compound & symmetry & functional & result \\
\hline
Mg2Rh & P-62m & r2SCAN & shortest Mg–Rh distance 2.61 Å \\
Ho2Ni12As7 & P-6 & r2SCAN & ⟨V$_{Bader}$⟩(Ho) 15.0 Å3; ⟨V$_{Bader}$⟩(Ni) 11.5 Å3; ⟨V$_{Bader}$⟩(As) 16.4 Å3 \\
Sn$_3$La$_5$I & P6$_3$/mcm, hexagonal & r2SCAN & density of states at the Fermi energy including spin-orbit interaction 0.43 per eV per atom \\
WRuIr2 & Ama2 & r2SCAN & electron occupation of the 5d subshell per tungsten atom 4.8; occupied W 5d band center relative to the Fermi level -3.64 eV; electron occupation of the 4d subshell per ruthenium atom 7.2; occupied Ru 4d band center relative to the Fermi level -3.14 eV; electron occupation of the 5d subshell per iridium atom 7.8; occupied Ir 5d band center relative to the Fermi level -4.00 eV \\
Cs2Ag3CeF12 & C2 & r2SCAN & volume per atom 20.5 A^3/atom \\
V$_2$Ta$_4$C$_3$S$_3$ & C2/c, monoclinic & r2SCAN & volume per atom 13.0 A^3/atom \\
Sr$_3$Ga$_3$Ge$_2$TaO$_{14}$ & P321, trigonal & r2SCAN & incompressibility 102 GPa \\
BaCaSi & P-62m & HSE06 & computed bandgap energy 0.00 eV \\